Simulation summary

| Formula | Case | Method | Negative of the energy of occupied level 13 relative to vacuum, counted from the highest, degenerate levels grouped [eV] | Negative of the energy of occupied level 14 relative to vacuum, counted from the highest, degenerate levels grouped [eV] | Negative of the energy of occupied level 15 relative to vacuum, counted from the highest, degenerate levels grouped [eV] | Negative of the energy of occupied level 16 relative to vacuum, counted from the highest, degenerate levels grouped [eV] | Negative of the energy of occupied level 17 relative to vacuum, counted from the highest, degenerate levels grouped [eV] | Negative of the energy of occupied level 18 relative to vacuum, counted from the highest, degenerate levels grouped [eV] |
|---|---|---|---|---|---|---|---|---|
| gaseous Si(OMe)3(acac) | name: (acetylacetonato)trimethoxysilane | G0W0@ωB97X-D3(BJ)//ωB97X-D3(BJ) | 14.9 | 15.5 | 15.8 | 16.3 | 16.8 | 17.0 |